Relaxed structures from a DFT study of hexafluorobutadiene adsorbed on bare Ta(110)

They can include metastable forms and reference structures, such as a clean host or a free molecule. Learned potentials proposed many of the starting structures, and made any amorphous part.

A slab (C4F6Ta64), relaxed in r2SCAN+rVV10 with the first 32 atoms held:
74
Lattice="11.4097 0 0 -3.8032 10.7572 0 0 0 28" pbc="T T F"
Ta 0.951 1.345 5
Ta 3.803 1.345 5
Ta 6.656 1.345 5
Ta 9.508 1.345 5
Ta 0 4.034 5
Ta 2.852 4.034 5
Ta 5.705 4.034 5
Ta 8.557 4.034 5
Ta -0.951 6.723 5
Ta 1.902 6.723 5
Ta 4.754 6.723 5
Ta 7.606 6.723 5
Ta -1.902 9.412 5
Ta 0.951 9.412 5
Ta 3.803 9.412 5
Ta 6.656 9.412 5
Ta 0 0 7.329
Ta 2.852 0 7.329
Ta 5.705 0 7.329
Ta 8.557 0 7.329
Ta -0.951 2.689 7.329
Ta 1.902 2.689 7.329
Ta 4.754 2.689 7.329
Ta 7.606 2.689 7.329
Ta -1.902 5.379 7.329
Ta 0.951 5.379 7.329
Ta 3.803 5.379 7.329
Ta 6.656 5.379 7.329
Ta -2.852 8.068 7.329
Ta 0 8.068 7.329
Ta 2.852 8.068 7.329
Ta 5.705 8.068 7.329
Ta 6.653 1.346 9.643
Ta 3.793 1.36 9.633
Ta 0.004 4.035 9.627
Ta 2.838 4.044 9.63
Ta 5.706 4.031 9.637
Ta 8.57 4.026 9.643
Ta -0.948 6.701 9.636
Ta 4.761 6.718 9.644
Ta 0.955 9.425 9.639
Ta 3.805 9.407 9.625
Ta 0.941 1.342 9.673
Ta 9.51 1.339 9.677
Ta 1.909 6.717 9.65
Ta 7.618 6.711 9.655
Ta -1.895 9.395 9.668
Ta 6.668 9.408 9.663
Ta 2.855 8.071 11.847
Ta 8.451 0.014 11.904
Ta -0.945 2.744 11.924
Ta 4.749 2.671 11.908
Ta 7.544 2.721 11.885
Ta 1.809 2.764 11.867
Ta -1.857 5.332 11.9
Ta 0.982 5.347 11.905
Ta 6.729 5.297 11.872
Ta 3.795 5.408 11.903
Ta 0.047 8.042 11.9
Ta 1.965 10.728 11.871
Ta 2.879 0.014 11.96
Ta -2.802 7.987 11.989
Ta 5.714 8.103 11.963
Ta 7.559 10.721 12.056
F 9.845 1.109 13.27
F 3.213 1.811 13.271
F 5.346 6.256 13.255
C -2.383 9.76 13.329
C -1.188 8.962 13.407
C 6.815 8.979 13.678
C 7.901 9.651 14.207
F 5.759 8.822 14.581
F -0.821 8.639 14.704
F -3.518 10.157 15.444

A slab (C4F6Ta64), relaxed in r2SCAN+rVV10 with the first 32 atoms held:
74
Lattice="11.4097 0 0 -3.8032 10.7572 0 0 0 28" pbc="T T F"
Ta 0.951 1.345 5
Ta 3.803 1.345 5
Ta 6.656 1.345 5
Ta 9.508 1.345 5
Ta 0 4.034 5
Ta 2.852 4.034 5
Ta 5.705 4.034 5
Ta 8.557 4.034 5
Ta -0.951 6.723 5
Ta 1.902 6.723 5
Ta 4.754 6.723 5
Ta 7.606 6.723 5
Ta -1.902 9.412 5
Ta 0.951 9.412 5
Ta 3.803 9.412 5
Ta 6.656 9.412 5
Ta 0 0 7.329
Ta 2.852 0 7.329
Ta 5.705 0 7.329
Ta 8.557 0 7.329
Ta -0.951 2.689 7.329
Ta 1.902 2.689 7.329
Ta 4.754 2.689 7.329
Ta 7.606 2.689 7.329
Ta -1.902 5.379 7.329
Ta 0.951 5.379 7.329
Ta 3.803 5.379 7.329
Ta 6.656 5.379 7.329
Ta -2.852 8.068 7.329
Ta 0 8.068 7.329
Ta 2.852 8.068 7.329
Ta 5.705 8.068 7.329
Ta 3.809 1.37 9.595
Ta 6.649 1.351 9.645
Ta 9.495 1.365 9.631
Ta -0.018 4.014 9.598
Ta 2.852 4.036 9.641
Ta 5.699 4.042 9.629
Ta 8.545 4.044 9.62
Ta 4.756 6.735 9.643
Ta -1.921 9.405 9.646
Ta 0.942 1.343 9.652
Ta -0.96 6.709 9.665
Ta 1.896 6.711 9.688
Ta 7.595 6.747 9.661
Ta 0.941 9.407 9.668
Ta 3.796 9.432 9.666
Ta 6.644 9.433 9.689
Ta 2.824 0.063 11.868
Ta 8.469 0.134 11.878
Ta 1.889 2.676 11.881
Ta 4.711 2.699 11.869
Ta 10.426 2.721 11.851
Ta 7.555 2.756 11.887
Ta 1.001 5.205 11.911
Ta 3.893 5.353 11.855
Ta 6.648 5.395 11.871
Ta 9.437 5.359 11.921
Ta 2.842 8.124 11.921
Ta 5.71 8.08 11.944
Ta 5.667 0.043 11.979
Ta 0.03 7.956 12.027
Ta -2.884 8.172 12.004
Ta 11.34 0.078 12.066
F -1.643 6.963 13.308
F 5.823 9.762 13.302
C 1.479 9.097 13.438
C 0.202 9.733 13.353
F 0.74 6.452 13.475
C -2.221 9.72 13.528
C -0.968 10.02 14.117
F -3.278 10.513 14.229
F 1.894 8.653 14.677
F -0.915 10.707 15.266

A slab (C4F6Ta64), relaxed in r2SCAN+rVV10 with the first 32 atoms held:
74
Lattice="11.4097 0 0 -3.8032 10.7572 0 0 0 28" pbc="T T F"
Ta 0.951 1.345 5
Ta 3.803 1.345 5
Ta 6.656 1.345 5
Ta 9.508 1.345 5
Ta 0 4.034 5
Ta 2.852 4.034 5
Ta 5.705 4.034 5
Ta 8.557 4.034 5
Ta -0.951 6.723 5
Ta 1.902 6.723 5
Ta 4.754 6.723 5
Ta 7.606 6.723 5
Ta -1.902 9.412 5
Ta 0.951 9.412 5
Ta 3.803 9.412 5
Ta 6.656 9.412 5
Ta 0 0 7.329
Ta 2.852 0 7.329
Ta 5.705 0 7.329
Ta 8.557 0 7.329
Ta -0.951 2.689 7.329
Ta 1.902 2.689 7.329
Ta 4.754 2.689 7.329
Ta 7.606 2.689 7.329
Ta -1.902 5.379 7.329
Ta 0.951 5.379 7.329
Ta 3.803 5.379 7.329
Ta 6.656 5.379 7.329
Ta -2.852 8.068 7.329
Ta 0 8.068 7.329
Ta 2.852 8.068 7.329
Ta 5.705 8.068 7.329
Ta 9.537 1.38 9.599
Ta 0.014 4.049 9.611
Ta 2.872 4.018 9.634
Ta -0.968 6.728 9.623
Ta 1.888 6.678 9.587
Ta -1.907 9.429 9.641
Ta 3.812 9.398 9.625
Ta 0.965 1.341 9.663
Ta 3.808 1.331 9.653
Ta 6.665 1.331 9.72
Ta 5.718 4.025 9.655
Ta 8.555 4.037 9.65
Ta 4.751 6.7 9.672
Ta 7.608 6.732 9.66
Ta 0.968 9.4 9.658
Ta 6.649 9.437 9.694
Ta -0.931 2.725 11.82
Ta 2.835 0.017 11.932
Ta 8.599 0.139 11.855
Ta 1.877 2.743 11.863
Ta 4.709 2.677 11.874
Ta 6.724 5.323 11.889
Ta -1.89 5.359 11.862
Ta 0.934 5.386 11.883
Ta -0.036 8.048 11.877
Ta 2.762 7.965 11.884
Ta -2.802 8.069 11.867
Ta 2.028 10.595 11.946
Ta 3.801 5.339 11.956
Ta 5.727 8.047 12.024
Ta -3.714 10.737 12.002
Ta 7.653 2.792 12.243
C 3.946 9.167 13.066
F 4.505 0.939 13.248
F 5.265 6.197 13.307
C 5.22 9.437 13.573
F 7.345 2.634 14.115
F 10.838 0.016 14.343
C 5.66 10.508 14.371
C 8.773 0.534 15.238
F 7.52 0.331 15.523
F 9.307 1.501 15.924

A slab (C4F6Ta64), relaxed in r2SCAN+rVV10 with the first 32 atoms held:
74
Lattice="11.4097 0 0 -3.8032 10.7572 0 0 0 28" pbc="T T F"
Ta 0.951 1.345 5
Ta 3.803 1.345 5
Ta 6.656 1.345 5
Ta 9.508 1.345 5
Ta 0 4.034 5
Ta 2.852 4.034 5
Ta 5.705 4.034 5
Ta 8.557 4.034 5
Ta -0.951 6.723 5
Ta 1.902 6.723 5
Ta 4.754 6.723 5
Ta 7.606 6.723 5
Ta -1.902 9.412 5
Ta 0.951 9.412 5
Ta 3.803 9.412 5
Ta 6.656 9.412 5
Ta 0 0 7.329
Ta 2.852 0 7.329
Ta 5.705 0 7.329
Ta 8.557 0 7.329
Ta -0.951 2.689 7.329
Ta 1.902 2.689 7.329
Ta 4.754 2.689 7.329
Ta 7.606 2.689 7.329
Ta -1.902 5.379 7.329
Ta 0.951 5.379 7.329
Ta 3.803 5.379 7.329
Ta 6.656 5.379 7.329
Ta -2.852 8.068 7.329
Ta 0 8.068 7.329
Ta 2.852 8.068 7.329
Ta 5.705 8.068 7.329
Ta 0.969 1.349 9.642
Ta 6.661 1.345 9.639
Ta 9.519 1.328 9.637
Ta -0.009 4.044 9.638
Ta 5.694 4.034 9.637
Ta -0.971 6.74 9.636
Ta 4.737 6.72 9.641
Ta 7.602 6.722 9.627
Ta -1.907 9.419 9.629
Ta 3.796 9.407 9.647
Ta 3.817 1.376 9.668
Ta 2.835 4.041 9.667
Ta 8.568 4.024 9.671
Ta 1.869 6.745 9.651
Ta 0.942 9.436 9.654
Ta 6.648 9.386 9.686
Ta -0.874 2.626 11.816
Ta 8.519 8.064 11.845
Ta 0.044 0.007 11.872
Ta 2.865 0.02 11.858
Ta 5.724 0.055 11.883
Ta 7.652 2.598 11.933
Ta 6.742 5.318 11.9
Ta -1.875 5.402 11.946
Ta 0.799 5.456 11.898
Ta -0.076 8.094 11.889
Ta 2.748 8.169 11.877
Ta 4.779 10.728 11.878
Ta 1.894 2.715 11.955
Ta 4.818 2.788 11.981
Ta 3.645 5.484 11.962
Ta 5.631 7.893 11.99
F 8.186 4.257 13.303
F 2.152 4.441 13.301
C 5.179 4.703 13.394
C 5.246 6.159 13.392
F 4.414 2.771 14.496
C 5.186 3.93 14.607
F 5.247 6.774 14.641
C 5.862 4.041 15.752
F 6.718 4.998 16.003
F 5.764 3.187 16.742

A slab (C4F6Ta64), relaxed in r2SCAN+rVV10 with the first 32 atoms held:
74
Lattice="11.4097 0 0 -3.8032 10.7572 0 0 0 28" pbc="T T F"
Ta 0.951 1.345 5
Ta 3.803 1.345 5
Ta 6.656 1.345 5
Ta 9.508 1.345 5
Ta 0 4.034 5
Ta 2.852 4.034 5
Ta 5.705 4.034 5
Ta 8.557 4.034 5
Ta -0.951 6.723 5
Ta 1.902 6.723 5
Ta 4.754 6.723 5
Ta 7.606 6.723 5
Ta -1.902 9.412 5
Ta 0.951 9.412 5
Ta 3.803 9.412 5
Ta 6.656 9.412 5
Ta 0 0 7.329
Ta 2.852 0 7.329
Ta 5.705 0 7.329
Ta 8.557 0 7.329
Ta -0.951 2.689 7.329
Ta 1.902 2.689 7.329
Ta 4.754 2.689 7.329
Ta 7.606 2.689 7.329
Ta -1.902 5.379 7.329
Ta 0.951 5.379 7.329
Ta 3.803 5.379 7.329
Ta 6.656 5.379 7.329
Ta -2.852 8.068 7.329
Ta 0 8.068 7.329
Ta 2.852 8.068 7.329
Ta 5.705 8.068 7.329
Ta 0.95 1.345 9.649
Ta 3.801 1.344 9.645
Ta 6.656 1.343 9.647
Ta 2.852 4.032 9.648
Ta -0.95 6.724 9.647
Ta 1.905 6.722 9.65
Ta -1.901 9.413 9.645
Ta 0.951 9.411 9.648
Ta 3.806 9.409 9.649
Ta 6.657 9.413 9.648
Ta 9.506 1.348 9.651
Ta -0.004 4.036 9.651
Ta 5.708 4.042 9.659
Ta 8.555 4.035 9.654
Ta 4.758 6.721 9.652
Ta 7.602 6.718 9.66
Ta 0.004 0.003 11.89
Ta 2.851 0 11.881
Ta -0.941 2.684 11.891
Ta 1.9 2.686 11.891
Ta 4.746 2.696 11.864
Ta 7.613 2.671 11.878
Ta -1.887 5.378 11.875
Ta 0.95 5.379 11.888
Ta 3.794 5.379 11.879
Ta -2.854 8.069 11.872
Ta 0.003 8.07 11.888
Ta 2.845 8.073 11.889
Ta 5.703 8.074 11.879
Ta 1.904 10.754 11.883
Ta 4.756 10.755 11.885
Ta 6.646 5.383 11.968
F 6.777 5.342 14.499
F 6.022 1.417 15.317
C 6.472 4.281 15.324
C 7.218 1.935 15.432
C 7.465 3.252 15.412
F 8.136 1.035 15.649
F 8.739 3.658 15.566
F 4.407 5.274 15.728
C 5.294 4.343 15.945
F 4.893 3.462 16.823

A slab (C4F6Ta64), relaxed in r2SCAN+rVV10 with the first 32 atoms held:
74
Lattice="11.4097 0 0 -3.8032 10.7572 0 0 0 28" pbc="T T F"
Ta 0.951 1.345 5
Ta 3.803 1.345 5
Ta 6.656 1.345 5
Ta 9.508 1.345 5
Ta 0 4.034 5
Ta 2.852 4.034 5
Ta 5.705 4.034 5
Ta 8.557 4.034 5
Ta -0.951 6.723 5
Ta 1.902 6.723 5
Ta 4.754 6.723 5
Ta 7.606 6.723 5
Ta -1.902 9.412 5
Ta 0.951 9.412 5
Ta 3.803 9.412 5
Ta 6.656 9.412 5
Ta 0 0 7.329
Ta 2.852 0 7.329
Ta 5.705 0 7.329
Ta 8.557 0 7.329
Ta -0.951 2.689 7.329
Ta 1.902 2.689 7.329
Ta 4.754 2.689 7.329
Ta 7.606 2.689 7.329
Ta -1.902 5.379 7.329
Ta 0.951 5.379 7.329
Ta 3.803 5.379 7.329
Ta 6.656 5.379 7.329
Ta -2.852 8.068 7.329
Ta 0 8.068 7.329
Ta 2.852 8.068 7.329
Ta 5.705 8.068 7.329
Ta 3.8 1.323 9.611
Ta 9.498 1.353 9.648
Ta 8.542 4.05 9.643
Ta 5.738 4.066 9.603
Ta -0.971 6.727 9.647
Ta 4.757 6.72 9.63
Ta 7.604 6.749 9.648
Ta -1.929 9.392 9.643
Ta 3.812 9.397 9.639
Ta 6.643 9.423 9.639
Ta 0.938 1.335 9.666
Ta 6.655 1.345 9.68
Ta -0.02 4.027 9.671
Ta 2.844 4.034 9.659
Ta 1.9 6.723 9.655
Ta 0.956 9.411 9.653
Ta 4.779 2.756 11.831
Ta 0.042 8.016 11.816
Ta 7.604 2.685 11.945
Ta 10.366 2.753 11.929
Ta 6.665 5.401 11.891
Ta 9.396 5.471 11.891
Ta 2.877 8.062 11.877
Ta 5.696 8.071 11.855
Ta 4.768 10.711 11.881
Ta 11.322 0.064 11.951
Ta 1.942 2.61 11.979
Ta 0.955 5.34 11.979
Ta 3.81 5.385 11.978
Ta 8.513 8.114 11.974
Ta -0.907 10.649 11.954
Ta 1.887 10.716 11.995
C 3.774 1.265 13.228
F 7.218 1.012 13.301
F 0.369 1.784 13.316
F -0.649 4.441 13.269
F -2.499 9.87 13.332
C 3.444 3.586 13.385
C 2.286 4.4 13.477
C 3.977 2.401 14.005
F 1.751 4.555 14.742
F 4.76 2.449 15.102

A slab (C4F6Ta64), relaxed in rev-vdW-DF2 with the first 32 atoms held:
74
Lattice="11.4314 0 0 -3.8105 10.7776 0 0 0 28.0532" pbc="T T F"
Ta 0.953 1.348 5.01
Ta 3.81 1.348 5.01
Ta 6.669 1.348 5.01
Ta 9.526 1.348 5.01
Ta 0 4.042 5.01
Ta 2.857 4.042 5.01
Ta 5.716 4.042 5.01
Ta 8.573 4.042 5.01
Ta -0.953 6.736 5.01
Ta 1.906 6.736 5.01
Ta 4.763 6.736 5.01
Ta 7.621 6.736 5.01
Ta -1.906 9.43 5.01
Ta 0.953 9.43 5.01
Ta 3.81 9.43 5.01
Ta 6.669 9.43 5.01
Ta 0 0 7.343
Ta 2.857 0 7.343
Ta 5.716 0 7.343
Ta 8.573 0 7.343
Ta -0.953 2.694 7.343
Ta 1.906 2.694 7.343
Ta 4.763 2.694 7.343
Ta 7.621 2.694 7.343
Ta -1.906 5.389 7.343
Ta 0.953 5.389 7.343
Ta 3.81 5.389 7.343
Ta 6.669 5.389 7.343
Ta -2.857 8.083 7.343
Ta 0 8.083 7.343
Ta 2.857 8.083 7.343
Ta 5.716 8.083 7.343
Ta 0.952 1.347 9.668
Ta 3.809 1.347 9.665
Ta 6.669 1.346 9.665
Ta 9.526 1.349 9.668
Ta -0.001 4.042 9.668
Ta 2.857 4.041 9.667
Ta 5.718 4.046 9.672
Ta 8.573 4.043 9.67
Ta -0.952 6.736 9.667
Ta 1.907 6.735 9.668
Ta 4.766 6.734 9.67
Ta 7.618 6.732 9.673
Ta -1.905 9.431 9.666
Ta 0.953 9.429 9.667
Ta 3.812 9.428 9.668
Ta 6.669 9.43 9.668
Ta 0.002 0.002 11.905
Ta 2.857 0.001 11.901
Ta -0.949 2.692 11.907
Ta 1.905 2.692 11.907
Ta 4.759 2.698 11.891
Ta 7.625 2.682 11.894
Ta -1.894 5.388 11.897
Ta 0.953 5.389 11.904
Ta 3.805 5.387 11.9
Ta 6.664 5.39 11.936
Ta -2.858 8.084 11.895
Ta 0.003 8.084 11.904
Ta 2.855 8.085 11.905
Ta 5.715 8.088 11.901
Ta 1.907 10.775 11.9
Ta 4.764 10.776 11.902
F 6.823 5.32 14.747
F 6.014 1.357 15.411
C 6.493 4.242 15.536
C 7.22 1.87 15.575
C 7.474 3.191 15.609
F 8.141 0.947 15.76
F 8.762 3.583 15.78
F 4.417 5.247 15.959
C 5.303 4.291 16.153
F 4.879 3.378 17.006

A slab (C4F6Ta64), relaxed in vdW-DF2 with the first 32 atoms held:
74
Lattice="11.7143 0 0 -3.9048 11.0444 0 0 0 28.7476" pbc="T T F"
Ta 0.976 1.381 5.134
Ta 3.905 1.381 5.134
Ta 6.834 1.381 5.134
Ta 9.762 1.381 5.134
Ta 0 4.142 5.134
Ta 2.928 4.142 5.134
Ta 5.857 4.142 5.134
Ta 8.786 4.142 5.134
Ta -0.976 6.902 5.134
Ta 1.953 6.902 5.134
Ta 4.881 6.902 5.134
Ta 7.809 6.902 5.134
Ta -1.953 9.663 5.134
Ta 0.976 9.663 5.134
Ta 3.905 9.663 5.134
Ta 6.834 9.663 5.134
Ta 0 0 7.525
Ta 2.928 0 7.525
Ta 5.857 0 7.525
Ta 8.786 0 7.525
Ta -0.976 2.761 7.525
Ta 1.953 2.761 7.525
Ta 4.881 2.761 7.525
Ta 7.809 2.761 7.525
Ta -1.953 5.523 7.525
Ta 0.976 5.523 7.525
Ta 3.905 5.523 7.525
Ta 6.834 5.523 7.525
Ta -2.928 8.283 7.525
Ta 0 8.283 7.525
Ta 2.928 8.283 7.525
Ta 5.857 8.283 7.525
Ta 0.976 1.381 9.907
Ta 3.903 1.38 9.905
Ta 6.833 1.379 9.903
Ta 9.762 1.381 9.907
Ta -0.001 4.142 9.907
Ta 2.927 4.141 9.906
Ta 5.858 4.145 9.908
Ta 8.787 4.143 9.906
Ta -0.976 6.903 9.907
Ta 1.953 6.903 9.907
Ta 4.882 6.903 9.908
Ta 7.808 6.901 9.91
Ta -1.952 9.664 9.906
Ta 0.976 9.663 9.906
Ta 3.906 9.662 9.907
Ta 6.834 9.664 9.907
Ta 0.001 0.002 12.194
Ta 2.928 0.001 12.191
Ta 8.785 0.001 12.195
Ta -0.975 2.76 12.196
Ta 1.952 2.759 12.195
Ta 4.878 2.764 12.182
Ta 7.813 2.753 12.179
Ta -1.945 5.521 12.19
Ta 0.976 5.522 12.194
Ta 3.9 5.52 12.19
Ta 6.83 5.522 12.206
Ta -2.929 8.284 12.188
Ta 0.002 8.284 12.194
Ta 2.927 8.285 12.194
Ta 5.856 8.288 12.191
Ta 1.954 11.042 12.192
F 6.922 5.447 15.33
F 5.899 1.51 15.874
C 6.465 4.397 16.122
C 7.109 1.991 16.19
C 7.39 3.299 16.29
F 4.397 5.515 16.339
F 7.991 1.018 16.422
F 8.689 3.651 16.59
C 5.229 4.511 16.624
F 4.675 3.618 17.451

A slab (C4F6Ta64), relaxed in rev-vdW-DF2 with the first 32 atoms held:
74
Lattice="11.4314 0 0 -3.8105 10.7776 0 0 0 28.0532" pbc="T T F"
Ta 0.953 1.348 5.01
Ta 3.81 1.348 5.01
Ta 6.669 1.348 5.01
Ta 9.526 1.348 5.01
Ta 0 4.042 5.01
Ta 2.857 4.042 5.01
Ta 5.716 4.042 5.01
Ta 8.573 4.042 5.01
Ta -0.953 6.736 5.01
Ta 1.906 6.736 5.01
Ta 4.763 6.736 5.01
Ta 7.621 6.736 5.01
Ta -1.906 9.43 5.01
Ta 0.953 9.43 5.01
Ta 3.81 9.43 5.01
Ta 6.669 9.43 5.01
Ta 0 0 7.343
Ta 2.857 0 7.343
Ta 5.716 0 7.343
Ta 8.573 0 7.343
Ta -0.953 2.694 7.343
Ta 1.906 2.694 7.343
Ta 4.763 2.694 7.343
Ta 7.621 2.694 7.343
Ta -1.906 5.389 7.343
Ta 0.953 5.389 7.343
Ta 3.81 5.389 7.343
Ta 6.669 5.389 7.343
Ta -2.857 8.083 7.343
Ta 0 8.083 7.343
Ta 2.857 8.083 7.343
Ta 5.716 8.083 7.343
Ta 3.807 1.325 9.636
Ta 5.751 4.073 9.621
Ta 4.767 6.733 9.644
Ta 0.94 1.336 9.692
Ta 6.667 1.346 9.703
Ta 9.519 1.353 9.667
Ta -0.015 4.034 9.697
Ta 2.853 4.042 9.681
Ta 8.562 4.056 9.657
Ta -0.97 6.738 9.668
Ta 1.908 6.734 9.671
Ta 7.62 6.757 9.657
Ta -1.932 9.408 9.661
Ta 0.956 9.43 9.675
Ta 3.818 9.417 9.66
Ta 6.658 9.439 9.654
Ta 0.04 8.031 11.847
Ta 4.794 2.758 11.855
Ta 6.679 5.407 11.901
Ta 9.417 5.472 11.902
Ta 2.879 8.075 11.894
Ta 5.709 8.085 11.872
Ta 4.789 10.731 11.897
Ta 11.354 0.051 11.973
Ta 1.949 2.615 12.012
Ta 7.62 2.695 11.959
Ta 10.394 2.749 11.952
Ta 0.968 5.352 11.999
Ta 3.82 5.398 11.995
Ta 8.539 8.111 11.981
Ta -0.903 10.667 11.978
Ta 1.886 10.739 12.015
F 7.248 1.008 13.34
C 3.78 1.273 13.256
F -0.659 4.455 13.313
F 0.369 1.774 13.365
C 3.46 3.599 13.412
F -2.508 9.865 13.376
C 2.301 4.419 13.51
C 3.994 2.411 14.038
F 1.783 4.591 14.792
F 4.767 2.453 15.155

A slab (C4F6Ta64), relaxed in vdW-DF2 with the first 32 atoms held:
74
Lattice="11.7143 0 0 -3.9048 11.0444 0 0 0 28.7476" pbc="T T F"
Ta 0.976 1.381 5.134
Ta 3.905 1.381 5.134
Ta 6.834 1.381 5.134
Ta 9.762 1.381 5.134
Ta 0 4.142 5.134
Ta 2.928 4.142 5.134
Ta 5.857 4.142 5.134
Ta 8.786 4.142 5.134
Ta -0.976 6.902 5.134
Ta 1.953 6.902 5.134
Ta 4.881 6.902 5.134
Ta 7.809 6.902 5.134
Ta -1.953 9.663 5.134
Ta 0.976 9.663 5.134
Ta 3.905 9.663 5.134
Ta 6.834 9.663 5.134
Ta 0 0 7.525
Ta 2.928 0 7.525
Ta 5.857 0 7.525
Ta 8.786 0 7.525
Ta -0.976 2.761 7.525
Ta 1.953 2.761 7.525
Ta 4.881 2.761 7.525
Ta 7.809 2.761 7.525
Ta -1.953 5.523 7.525
Ta 0.976 5.523 7.525
Ta 3.905 5.523 7.525
Ta 6.834 5.523 7.525
Ta -2.928 8.283 7.525
Ta 0 8.283 7.525
Ta 2.928 8.283 7.525
Ta 5.857 8.283 7.525
Ta 0.959 1.365 9.922
Ta 3.899 1.361 9.879
Ta 6.827 1.383 9.943
Ta 9.75 1.387 9.905
Ta -0.014 4.135 9.936
Ta 2.924 4.146 9.918
Ta 5.891 4.172 9.861
Ta 8.774 4.16 9.899
Ta -0.993 6.907 9.907
Ta 1.957 6.902 9.91
Ta 4.886 6.901 9.879
Ta 7.811 6.924 9.899
Ta -1.978 9.64 9.899
Ta 3.911 9.65 9.896
Ta 0.978 9.665 9.915
Ta 6.822 9.672 9.895
Ta 0.042 8.233 12.137
Ta 4.89 2.83 12.151
Ta 7.793 2.774 12.243
Ta 10.633 2.824 12.23
Ta 6.842 5.537 12.185
Ta 9.643 5.627 12.189
Ta 2.95 8.274 12.181
Ta 5.846 8.282 12.16
Ta 4.918 10.987 12.178
Ta 11.622 0.06 12.253
Ta 1.976 2.689 12.273
Ta 1.008 5.494 12.291
Ta 3.925 5.543 12.279
Ta 8.759 8.318 12.264
Ta -0.9 10.953 12.28
Ta 1.939 10.994 12.294
F 7.441 1.029 13.642
C 3.811 1.333 13.605
F -0.693 4.575 13.615
F 0.37 1.835 13.662
C 3.5 3.679 13.731
F -2.588 10.122 13.681
C 2.366 4.522 13.82
C 3.999 2.478 14.367
F 1.821 4.687 15.131
F 4.754 2.526 15.534
